monoclinic Mn<sub>2</sub>Sb<sub>3</sub>Te(001) surface (space group Pm), Te termination above Mn and, on the other side, Sb termination above Mn by r2SCAN -> mean surface excess energy per unit area 0.49 J m⁻², mean tensile surface stress averaged over in-plane directions 1.3 N/m
monoclinic CaAl<sub>4</sub>O<sub>7</sub>(110) surface (space group C2/c), O termination above Al, from the bulk band edges by HSE06 -> ionization potential (IP) 7.3 eV